Computed values

ordered Mn₂FeGe₀.₅Si₀.₅ [#115] by r²SCAN -> magnetic moment per atom 1.7 Bohr magnetons per atom
Nb4FeP [P4/mcc], Ta substituting for Nb, 1 in 16 by OFR2 (remark: doubtful: it includes the strain energy of another functional's geometry) -> ΔE_sub 0.0 eV
Cr₃Ir [#223], point defect W_Ir, sublattice concentration 1/8 by r2SCAN+rVV10 -> electronic density of states near the Fermi level (within about 0.4 eV) 1.218 states/eV per atom
HfTiSnS₆ [#156], vanadium at the Hf position, sublattice concentration 1/4 by HSE06+D3(BJ) -> theoretical largest E_g near the Fermi energy 0.795 eV, total spin moment m_s of the cell 1 μ_B, largest single-site spin moment (m_max) 1.495 μ_B